Simulation summary

[SG4] V2Ti2ZrN5 (I4/mmm, No. 139): N(E) within ~0.2 eV of EF = 0.576 states/eV per atom